Computed values

reduced-density amorphous InGaZnO4 (ρ = 4.75 g cm⁻³), In atom (bonded to 4 O; 3.24 Å from the defect) at interstitial H (charge -1; as H on metal; nearest metals Zn at 1.6 Å, In at 2.1 Å, Zn at 2.1 Å, Ga at 3.0 Å and In at 3.2 Å) by HSE06 on r²SCAN geometries (remark: such values missed their lab check, which had only other elements; a learned potential made the glass; usually not the lowest form at this charge) → C_Q(¹¹⁵In) -348 MHz